formula	space group	case	method	result
thoreaulite (SnTa2O6)	-	self-trapped electron	r²SCAN	E_ST 0.19 eV; E_c − E_t 0.93 eV; lattice distortion energy 0.74 eV
tetragonal NaPrO2	I41/amd, no. 141	substitutional Eu on the Pr site, in the growth environment that most promotes this defect	r2SCAN with HSE06 band edges	formation energy in the +2 charge state with the Fermi level at the valence band maximum -0.42 eV; formation energy in the +1 charge state with the Fermi level at the valence band maximum -0.82 eV; formation energy in the 0 charge state with the Fermi level at the valence band maximum 0.05 eV; formation energy in the -1 charge state with the Fermi level at the valence band maximum 3.62 eV